Computed values

When a two-dimensional structure of ordered GeS1.5Se0.5 (at the lattice parameters of Sn2S3Se) is calculated with PBEsol, the mh* (harmonic average over directions) is 0.314 m0.

When Hf3PtS8 (space group P-3m1) is calculated with HSE06+D3, the calculated minimum vertical band gap is 2.266 eV.

When KTlCl4 (space group I4_1/a) (ε_biax = +1.5% in the (100) plane) is calculated with GW (G0W0 from PBE), the calculated minimum vertical band gap is 4.941 eV.

We ran r²SCAN on InGa6N7 (space group R3m) (-1.5% uniaxial deformation along [1-100]) and found that its effective mass of electrons is 0.15 m0.

When Cs2Rb2HgSb2 (space group R-3m) is calculated with PBEsol+D3, the mh* (harmonic average over directions) is 1.174 m0.

We ran BLYP on TiAgCoCu (space group Pmmm) (at the lattice parameters of TiRhCoCu) and found that its calculated energy band gap is 0.00 eV.

When Fe5Pt4Ni (space group P4/mmm) is calculated with PET-OMat-S (machine-learned potential), the lowest zone-center optical phonon frequency (negative if imaginary) is 51.77 cm⁻¹.

We ran PET-OMat-S (machine-learned potential) on Ti2Co3Cu (space group R-3m) and found that its lowest zone-center optical phonon frequency (negative if imaginary) is 11.54 cm⁻¹.